CaMg2Sb2 [P-3m1], (0001) surface, ending in Mg over Sb, from the bulk band edges / DFT-HSE06 / ionization potential (IP): 3.86 eV
AgRhF6 [P-1], (10-1) surface, ending in F over 2 F, from the bulk band edges / DFT-r2SCAN / ionization potential (IP): 7.97 eV
cubic GeTe [Fm-3m], (311) surface, ending in half a plane of Te over Ge, from the bulk band edges / r²SCAN+rVV10 / ionization potential (IP): 4.43 eV
stibivanite-2O (VSb₂O₅), (011) surface, outermost layer O, subsurface Sb, O and VO, from the bulk band edges / r²SCAN+U / ionization potential (IP): 5.49 eV
tetragonal TiPrNaO₄ (101) surface [P4/nmm, #129], outermost layer O (out of TiO), subsurface Ti (out of TiO) and 2 O, from the bulk band edges / DFT-r2SCAN (remark: 4f levels left out) / ionization potential (IP): 5.49 eV
orthorhombic MgB₂C₂ (112) surface [Cmce, #64], outermost layer a half layer of B₄C₂, subsurface C, from the bulk band edges / DFT-r2SCAN / ionization potential (IP): 4.87 eV
Rb4Mg3H10 [Cmce], (001) surface, ending in half a plane of H over Mg, from the bulk band edges / DFT-HSE06 / ionization potential (IP): 5.50 eV
monoclinic UNaP₃O₁₁ (010) surface [P2₁/c, #14], outermost layer Na (out of NaO), subsurface O (out of NaO), 2 O, O, O, P, PO, O, U, PO, 2 O, O, O, 2 O, PO, U, O, PO, P, O, O, 2 O, NaO, NaO and 2 O, from the bulk band edges / DFT-r2SCAN / ionization potential (IP): 6.92 eV